DFT results

compound & space group & method & remark & formation enthalpy [eV atom⁻¹] & expt. \\
\hline
ordered Ge0.75Si0.25 & P-4m2 & r²SCAN+D3(BJ) & doubtful: it includes the strain energy of another functional's geometry & 0.0 & - \\
Au5HCl4 & I4/mmm & rVV10 & - & 0.0 & - \\
Sn2Cd3Pt3 & Pm & DFT-PBEsol & - & -0.3 & - \\
Sr3VO4 & Pm-3m & DFT-r2SCAN & - & -2.6 & - \\
ThCr2Si2-type Co2BaAs2 & I4/mmm & RPBE & - & -0.6 & - \\
AlBNSb & P-6m2 & PBE+D3(BJ) & - & 0.4 & - \\
Cr3Si & Fm-3m & DFT-PBEsol & - & -0.2 & Cr3Si (Pm-3n): formation enthalpy = -33.7 kcal/mol (298 K) \\
SnMnNd & P6_3mc & DFT-PBE & - & -0.3 & - \\